First-principles data

At the DFT-r2SCAN level, an O atom (bonded to 2 In, 1 Ga and 1 Zn; 3.34 Å from the defect) at an O vacancy (charge 0; the missing O was bonded to 1 In, 1 Ga and 1 Zn; nearest metals Ga at 1.8 Å, In at 2.1 Å, Zn at 2.4 Å, Ga at 2.8 Å and Ga at 3.2 Å) in amorphous-phase InGaZnO4 (remark: such values missed their lab check; a learned potential made the glass; it may ionize in a larger cell) shows a quadrupole coupling C_Q of ¹⁷O of -2.04 MHz and a field-gradient asymmetry η of 0.66. At the r²SCAN+rVV10 level, the reaction Hf* + 4 Cl* + HNMe2(g) → Hf vacancy + HfCl3(NMe2)(g) + HCl(g) at a top Hf atom (originally bonded to 4 O and 3 Cl) on chlorinated m-HfO2(-111) with 9.2 Cl/nm² (periodic surface cell, 1.31 nm² in area) (remark: this method missed its lab check on which materials etch; includes the strain of a crowded layer; may include a rearrangement of the surface) shows an overall reaction energy per atom removed of 2.26 eV. At the r²SCAN+rVV10//rev-vdW-DF2 level, solid Zn(Me)2 (crystal of discrete molecules packed in P21/c, 4 f.u. in the primitive cell) (remark: the same calculation in rev-vdW-DF2 missed its lab check on differences between like compounds; melting and decomposition are ignored) shows a log10 of the vapor pressure in Pa (-150 °C) of -8.5, a log10 of the vapor pressure in Pa (-100 °C) of -2.2, a log10 of the vapor pressure in Pa (-50 °C) of 1.2, a log10 of the vapor pressure in Pa (25 °C) of 4.2 and a sublimation temperature at a vapor pressure of 1 Torr of 242 K. According to harmonic transition-state theory on r²SCAN+rVV10//rev-vdW-DF2, the reaction Al(CH3CH(CH2)CH3)3* → Al(CH3CH(CH2)CH3)2* + CH3CH(CH2)CH3* on Al-terminated Al3Ta(110) (remark: the same calculation in rev-vdW-DF2 missed its lab check on barriers) has a log10 of the forward rate constant in s⁻¹ (200 °C) of 12.1, a log10 of the forward rate constant in s⁻¹ (300 °C) of 12.2, a log10 of the forward rate constant in s⁻¹ (400 °C) of 12.2, a log10 of the backward rate constant in s⁻¹ (300 °C, per site at unit coverages) of 9.0 and a log10 of the reaction probability per collision from the gas (300 °C) of 0.0. At the r²SCAN ΔSCF on r²SCAN+rVV10 geometries level, a Ti atom (bonded to 4 Br, and to 3 Cu of the surface) of intact adsorbed TiBr4 on bare Cu(111) surface (surface concentration Γ = 1.14 nm⁻²) (remark: not checked against measurements; less sure for a transition metal in a compound) shows a core-level Ti 2p3/2 binding-energy shift (relative to Ti bonded to 4 Br in gaseous TiBr4, after adding the adsorbate-free surface's work function) of -4.40 eV, an initial-state part of the Ti 2p3/2 shift (relative to Ti bonded to 4 Br in gaseous TiBr4, after adding the adsorbate-free surface's work function) of -0.93 eV and a final-state (screening) part of the Ti 2p3/2 shift (relative to Ti bonded to 4 Br in gaseous TiBr4, after adding the adsorbate-free surface's work function) of -3.47 eV. At the DFT-HSE06 level, F on As's site in In3AlAs4 in P-43m (an ordered alloy) shows a highest stable charge of 2 e and a lowest stable charge of 0.00 e. According to optB88-vdW//rev-vdW-DF2, the reaction HiPr-amd* → iPr-amd* + H* on Co(0001) (HiPr-amd: N,N'-diisopropylacetamidine, iPr-amd: N,N'-diisopropylacetamidinate) (remark: the same calculation in rev-vdW-DF2 missed its lab check) has an activation barrier from the adsorbed reactant of 0.79 eV and an energy of the transition state relative to the gas-phase reactant of -0.77 eV. At the DFT-r2SCAN level, interstitial H in non-crystalline In-Zn oxide of metal ratio In:Zn = 5:1 (charge +1, hydroxyl O bonded to Zn at 2.06 Å and In at 2.23 and 2.28 Å, next O at 1.85 Å from H) (remark: a learned potential made the glass; this method's wavenumbers just missed their lab check) shows a harmonic O-H stretch wavenumber of 3432 cm-1, a O-H bond length of 0.982 Å and a Bader charge of H of 0.60 e. At the PBEsol ΔSCF on r²SCAN+rVV10 geometries level, a W atom (bonded to 6 C) of intact adsorbed W(CO)6 on bare α-Al2O3(0001) (coverage 0.73 per nm²) (remark: its lab check passed, but had no case like this; its calibration, in a metal, may not carry over; less sure, as electrons probably drifted into a level that the hole pulls down; less sure for a transition metal in a compound) shows a core-level W 4f7/2 binding energy (from the vacuum level of the adsorbate-free surface, calibrated to one measured line) of 38.86 eV. At the rev-vdW-DF2 on r²SCAN+rVV10 geometries level, one O2 molecule on free-standing graphene with a six-atom hole (one ring) whose 6 rim atoms are replaced by N (remark: r2SCAN+rVV10 missed its lab check on the few such cases measured; one such state, which may not be the lowest) shows an energy relative to the free gas (dissociated and chemisorbed) of -0.173 eV. According to PBE0-D3(BJ), the gas-phase reaction SiMe3(OSiH3) → SiMe3 + OSiH3 (remark: not checked against measurements) has a bond dissociation enthalpy at 298 K of 541.2 kJ/mol and a reaction entropy at 298 K and 1 bar of 163 J/(mol K). At the DFT-PBEsol level, O migration along the fcc Rh Σ11 (113)[1-10] symmetric tilt GB (remark: the same calculation in r2SCAN missed its lab check) shows an activation energy including any defect formation (along [1-10]) of 0.73 eV, an activation energy including any defect formation (along [33-2]) of 1.49 eV, an activation energy in the easiest direction minus the bulk's of -0.75 eV and an activation energy in the easiest direction minus the bulk's, plus the segregation energy of -1.46 eV. At the r²SCAN molecular dynamics level, one impact of a neutral 35 eV Ar atom on F-terminated Si(100)-(2×1) (one F per dimer atom) (incident along the normal, on a line that passes 1.31 Å from Si 2.5 Å below the top and 0.63 Å from Si 3.9 Å below the top, slab at 0 K, depths below the host's highest atom, negative above it) (remark: one trajectory, not a mean) shows a gain in potential energy (at 1 fs) of -0.01 eV, a gain in potential energy (at 6 fs) of 0.07 eV, a gain in potential energy (at 11 fs) of 0.49 eV, a gain in potential energy (at 16.1 fs) of 1.27 eV, a gain in potential energy (at 21.2 fs) of 1.44 eV and a gain in potential energy (at 26.3 fs) of 1.16 eV. According to LAK on r²SCAN geometries, a Ga atom (neighbours O at 1.85, 1.86, 1.88 and 1.90 Å; nearest metal Zn at 2.83 Å; 4.6 Å from the defect) at an O vacancy (charge +1; the missing O was bonded to 1 In and 2 Ga; nearest metals In at 2.1 Å, Ga at 2.1 Å, Ga at 2.8 Å, Ga at 3.2 Å and Ga at 3.3 Å) in amorphous In-Ga-Zn oxide (In:Ga:Zn = 1:3:2) (remark: a learned potential made the glass; it may ionize in a larger cell; this form is never the stable one in HSE06) has a net s spin on the atom (in its PAW sphere) of 0.008 electrons, a net p spin on the atom (in its PAW sphere) of 0.006 electrons and a net d spin on the atom (in its PAW sphere) of 0.002 electrons. According to r²SCAN+rVV10, HfO2 with the monoclinic P21/c structure and 6.25% cationic substitution by Ce (polar-phase (111) in-plane lattice, ε∥ = -1%, this phase in its lowest-energy epitaxial orientation, single quasirandom Hf30Ce2O64 supercell) (remark: the monoclinic phase is strongly distorted) has a mean Bader charge of Ce of 2.42 e, a mean Bader charge of Hf of 2.73 e and a mean Bader charge of O of -1.35 e. According to DFT-r2SCAN, F on O's site in a stack of amorphous Al2O3 between W(110) electrodes with 6.2 more O per nm² (1.8 Å from the electrode's outer plane at interface 1, at a site bonded to 1 Al + 3 W, 8.8×10¹³ per cm²) (remark: one site in one model; the defect moves or rebonds away from this site; only its sign was checked against measurements) has a shift of the electron barrier (positive if the effective work function rises) of 0.26 eV.